First-principles data

According to r2SCAN meta-GGA, an In atom (bonded to 5 O; 2.32 Å from the defect) at an O vacancy holding two H (charge +2; as one H on metal and a hydroxyl; the missing O was bonded to 3 In; nearest metals In at 2.0 Å, In at 2.1 Å, In at 2.3 Å, Zn at 3.4 Å and In at 3.6 Å) in amorphous ternary oxide containing indium and zinc in a mole ratio of 5 to 1 (remark: not checked against measurements; a learned potential made the glass; without the cell's charged background, about 0.2 eV higher per unit of positive charge; with the core hole its sign may differ) has an In 1s binding energy shift without final-state effects, relative to the In average in the defect-free film of 0.99 eV and an initial-state contribution to the In 1s binding energy shift, referenced to the same atom with no defect present of 0.77 eV.